The gold-nitrogen pair (AuSi–NSi) in Si (elemental silicon) (charge 0, spin 1, about C3v symmetry, nucleus: Si with 4 Si at 2.35 to 2.36 Å, 7.7 Å from the atom with the most spin, mean of 6 alike) was studied in HSE (remark: the ground state is unsure), where its spin density integrated over the atom's Voronoi cell equals 0.015 electrons, its N_s↑ − N_s↓ in the atom's PAW sphere equals 0.001 electrons and its PAW-sphere p spin population of the atom equals 0.006 electrons.

The carbon-tin pair (CO–SnSi) in alpha-quartz silicon(IV) oxide (charge +1, spin 1/2, about C1 symmetry, nucleus: Si with 4 O at 1.60 to 1.68 Å, 2.87 Å from the atom with the most spin) was studied in HSE (remark: this charge is never the stable one), where its spin density integrated over the atom's Voronoi cell equals 0.010 electrons, its N_s↑ − N_s↓ in the atom's PAW sphere equals 0.002 electrons, its PAW-sphere p spin population of the atom equals 0.004 electrons and its integrated d spin density inside the atomic PAW sphere equals 0.003 electrons.

A vacancy on the phosphorus sublattice (VP) in InP (indium monophosphide) (charge 0, spin 1/2, about D2d symmetry, nucleus: P with 4 In at 2.56 to 2.65 Å, 2.65 Å from the atom with the most spin, mean of 4 alike) was studied in HSE (remark: this charge is never the stable one; a mean over unlike nuclei or directions), where its spin density integrated over the atom's Voronoi cell equals -0.005 electrons and its PAW-sphere p spin population of the atom equals -0.003 electrons.

A manganese-on-silicon substitution (MnSi) in beta-trisilicon tetranitride (charge -1, spin 2, about Cs symmetry, nucleus: Si with 4 N at 1.69 to 1.75 Å, 3.1 Å from the atom with the most spin, mean of 2 alike) was studied in DD-PBE0 on HSE06 geometries, where its spin density integrated over the atom's Voronoi cell equals 0.011 electrons.

Within r²SCAN on HSE06 geometries, the fluorine-phosphorus pair (FC–PSi) in 4H-carborundum (P6_3mc) (4H polytype, charge +1, spin 1/2, on the hexagonal site of Si and the quasi-cubic site of C, about C1 symmetry, nucleus: F with 2 Si at 1.77 Å, part of the defect, 2.58 Å from the atom with the most spin) is found to have a spin density integrated over the atom's Voronoi cell of 0.070 electrons.

A ruthenium-on-hafnium substitution (RuHf) in monoclinic hafnium dioxide (P2_1/c) (charge 0, spin 1, about C1 symmetry, nucleus: Hf with 7 O at 2.04 to 2.22 Å, 3.16 Å from the atom with the most spin) was studied in r²SCAN on HSE06 geometries, where its spin density integrated over the atom's Voronoi cell equals 0.002 electrons.

F on O's site next to N on O's site in InGaZnO4 (P2/m) (Ga and Zn ordered in rows, charge +1, spin 1/2, on the O site with 2 Ga and 2 Zn at a mean 2.03 Å and the O site with 3 In and 1 Zn at a mean 2.12 Å, about Cs symmetry, nucleus: F with 1 Zn at 2.20 Å and 3 In at 2.29 to 2.30 Å, part of the defect, 2.86 Å from the atom with the most spin) was studied in PBEsol on HSE06 geometries, where its spin density integrated over the atom's Voronoi cell equals 0.008 electrons.

Within PBEsol on HSE06 geometries, the iron interstitial (Fe_i) in zinc-blende Si0.5Ge0.5 (an ordered alloy, charge +1, spin 3/2, about C3v symmetry, nucleus: Fe with 4 Si at 2.45 to 2.50 Å and 6 Ge at 2.77 to 2.85 Å, part of the defect and with the most spin) is found to have a spin density integrated over the atom's Voronoi cell of 2.160 electrons.

Within r²SCAN on HSE06 geometries, the carbon-vacancy pair (CAl–VO) in corundum (aluminium oxide) (charge 0, spin 1/2, about C1 symmetry, nucleus: C with 2 O at 1.47 Å and 1 Al at 2.23 Å, part of the defect and with the most spin) (remark: this charge is never the stable one) is found to have a spin density integrated over the atom's Voronoi cell of 0.756 electrons.

Within DD-PBE0 on HSE06 geometries, an iron-on-hafnium substitution (FeHf) in ordered Hf0.5Zr0.5O2 (Pc) (polar orthorhombic phase, Hf and Zr in alternate (001) planes, charge -1, spin 5/2, about C1 symmetry, nucleus: Zr with 7 O at 2.02 to 2.29 Å, 3.59 Å from the atom with the most spin) is found to have a spin density integrated over the atom's Voronoi cell of 0.008 electrons.

Within DD-PBE0 on HSE06 geometries, the phosphorus-hydrogen pair (P_Si–H_i) in sinoite (disilicon dinitride oxide) (charge +1, spin 1/2, about C1 symmetry, nucleus: Si with 1 O at 1.62 Å and 3 N at 1.72 to 1.74 Å, 2.82 Å from the atom with the most spin) (remark: this charge is never the stable one) is found to have a spin density integrated over the atom's Voronoi cell of -0.001 electrons.

Within r²SCAN on HSE06 geometries, fluorine at a substitutional site (FC) in cubic diamond (carbon) (charge -1, spin 1, about C3v symmetry, nucleus: F with 1 C at 1.33 Å, part of the defect, 2.02 Å from the atom with the most spin) is found to have a spin density integrated over the atom's Voronoi cell of 0.127 electrons.

In on Zn's site next to a vacancy of Zn in wurtzite ZnO (P63mc) (charge +1, spin 1, about Cs symmetry, nucleus: In with 4 O at 1.99 to 2.14 Å, part of the defect, 4.57 Å from the atom with the most spin) was studied in PBEsol on HSE06 geometries, where its spin density integrated over the atom's Voronoi cell equals 0.000 electrons.

F on O's site in cubic Y2O3 (Ia-3) (charge 0, spin 1/2, about C1 symmetry, nucleus: Y with 6 O at 2.28 to 2.34 Å, 3.71 Å from the atom with the most spin) was studied in HSE (remark: this charge is never the stable one), where its spin density integrated over the atom's Voronoi cell equals 0.115 electrons, its N_s↑ − N_s↓ in the atom's PAW sphere equals 0.006 electrons, its PAW-sphere p spin population of the atom equals 0.012 electrons, its integrated d spin density inside the atomic PAW sphere equals 0.060 electrons and its f-orbital spin population in the atom's PAW sphere equals 0.002 electrons.